When the (110) surface of Y5GeS4 [I4/m] is calculated with PBEsol, the electron work function is 2.4 eV.
When the (3 1 2) surface of molybdenum silicide Mo₂Si [I4/mcm, tetragonal] is calculated with r²SCAN, the electron work function is 4.5 eV.